ωB97M-V/SMD//B3LYP-D4 with no outer waters gives [Ta(O2)(OH)4(H2O)]⁻ dissolved in water (distorted pentagonal bipyramidal, singlet, ligand bound by 2 O; ligand, in any protonation state: peroxide) a lowest Wiberg bond order from Ta to the ligand's O of 0.68, a highest Wiberg bond order from Ta to the ligand's O of 0.69, a lowest Wiberg bond order from Ta to hydroxide of 0.68, a highest Wiberg bond order from Ta to hydroxide of 0.76 and a Wiberg bond order from Ta to water of 0.26.